Simulation summary

Crystal; Symmetry; Case; Functional; Remark; Result
amorphous InGaZnO4; -; "O atom (bonded to 1 In, 1 Ga and 1 Zn; 2.75 Å from the defect) at an O vacancy holding one H (charge +1; as H on metal; the missing O was bonded to 3 In and 1 Zn; nearest metals Zn at 1.9 Å, In at 2.0 Å, In at 2.4 Å, In at 2.4 Å and Ga at 3.5 Å)"; HSE06 on r²SCAN geometries; "such values missed their lab check; a learned potential made the glass"; ¹⁷O C_Q 4.48 MHz
aqueous oxidation of the Si-H bond of SiH(SiH3)2-H (a cluster model of silicon) by H2O2 with F⁻; -; 3 more explicit waters, c(etchant) = 1 mol/L, etchant preassembled, oxidation in multiple steps; PBE0-D3(BJ)/SMD//B3LYP-D4; "this method missed its lab check; the change with temperature is unreliable"; log10 of the per-bond transition state theory rate in s⁻¹ at 80 °C with 1 M preformed etchant complex -4.5
boron interstitial solute in the (114)[1-10] symmetric tilt grain boundary of WSi2 with the C11b structure; -; one solute per 0.82 nm² of boundary area; r²SCAN; not checked against measurements; "Rice-Wang strengthening energy per solute atom (positive = strengthening, negative = embrittling), solute left at its as-cleaved site -0.65 eV; change in ideal work of separation per area, solute remaining where cleavage leaves it -0.13 J m⁻²; segregation energy to the free surface from an interstitial site in bulk WSi2, solute left where cleavage leaves it (negative if bound) -2.89 eV"
polar orthorhombic (Pca21) Hf0.5Zr0.5O2 with Ca on 3.12% of the cation sites and compensating vacancies on 1.56% of the O sites; -; (001) film at +1% biaxial strain, one quasi-random Zr16Hf15CaO63 cell, uniform polarization reversal with the polar and spacer layers swapping roles; LDA; not checked against measurements; "polarization switching barrier 36.9 meV per formula unit; ΔE(reversed − initial), same dopant site occupancy 16.0 meV per formula unit; spontaneous polarisation along c, taken as half the switched charge 49.6 μC/cm2"
Zr substituting for Ni at the Σ5 (310)[001] symmetric tilt grain boundary in NiAl with the CsCl structure; -; one solute per 0.78 nm² of boundary area; r²SCAN; "not checked against measurements; the host has moments that may be an artifact"; "Rice-Wang strengthening energy per solute atom (positive = strengthening, negative = embrittling), solute left at its as-cleaved site 0.06 eV; change in ideal work of separation per area, solute remaining where cleavage leaves it 0.01 J m⁻²; segregation energy at the free surface without solute redistribution after cleavage, zero at a substitutional site in bulk NiAl (negative = segregates) -2.61 eV"
LaCu2Ge2; I4/mmm; r2SCAN structure; HSE06 + Boltzmann transport with a constant relaxation time; the same calculation in r2SCAN missed its lab check on Hall coefficients for a constant mean free path; "ordinary R_H at 295 K (H ∥ a, low-field limit, negative if electron-like) 3.13 ×10⁻¹⁰ m³/C; R_H (ordinary, B → 0, B ∥ c, T = 295 K, negative if electron-like) 0.646 ×10⁻¹⁰ m³/C; low-field ordinary Hall constant at 295 K, averaged over field directions (positive if hole-like) 2.30 ×10⁻¹⁰ m³/C"
an α-In2Se3-type monolayer of In2Se3; -; at +4% biaxial strain, uniform polarization reversal at fixed lattice; HSE06 on r²SCAN+rVV10 geometries; "not checked against measurements; not at this method's own saddle"; switching barrier 150.51 meV per 5-atom cell
amorphous CaMgSi2O6; -; reaction Si-O + H2O → Si-OH + H-O of one molecule with one Si-O bond, at one 1.61 Å bond picked for a low transition state, with the attacked Si bonded to 4 O, and the leaving O to 1 Si and 3 Ca at angles of 94°, 105° and 136° to the bond; r²SCAN+rVV10; "a learned potential made the glass; other bonds change too; the highest of 2 saddles; the attacked bond doesn't fully break"; zero-point energy (ZPE) contribution to the transition state energy, referenced to the isolated molecule and the empty glass 0.11 eV
diamond (C); -; substitutional Cl (Cl_C), defect charge +1, concentration 1e20 cm⁻³, carrier-phonon scattering not included; r²SCAN + T-matrix and Boltzmann transport; this method missed its lab check on dopants that give free carriers; "κ_lat at 300 K with the defects modeled as pure mass disorder 876 W/(m K); κ_L (300 K, defect IFC perturbation only) 550 W/(m K)"
alpha-Al2O3; R-3c; Nb on Al's site, charge -1, 3 unpaired electrons, no free-carrier scattering, 1e20 defects/cm³, averaged over directions; r²SCAN + T-matrix and Boltzmann transport; "this method missed its lab check on dopants that give free carriers; the defect's scattering is probably a little low; leaves out scattering by the defect's spin or reorientation"; "LTC at 300 K with a 20 nm boundary MFP 10.6 W/(m K); LTC at 300 K with a 100 nm boundary MFP 16.2 W/(m K); LTC at 300 K with a 1000 nm boundary MFP 23.3 W/(m K)"
AlSb; F-43m; interstitial N; r²SCAN+rVV10; -; "N–Al nearest-neighbour bond length for charge 0 1.80 Å; N–Al nearest-neighbour bond length for charge -1 1.78 Å; N–Al nearest-neighbour bond length for charge -3 1.91 Å"
fluorine-doped silicate glass (SiOF) with 7 at% F (Si36F8O68 supercell); -; one H2 molecule, saddle point at a single cell's diffusion bottleneck, in an Si7O7 ring, centered 2.06 Å from the closest atom of the guest-free glass, closest contact d(H–O) = 2.37 Å; r²SCAN+rVV10; the glass is a bond-switching model; "highest harmonic eigenfrequency of the guest with the glass immobilised 4430 1/cm; 2nd highest harmonic vibrational wavenumber of the guest in the rigid glass 630 1/cm; 3rd highest harmonic eigenfrequency of the guest with the glass immobilised 390 1/cm; harmonic vibrational frequency of the guest's 4th highest mode with the glass atoms frozen 350 1/cm; harmonic vibrational frequency of the guest's 5th highest mode with the glass atoms frozen 130 1/cm"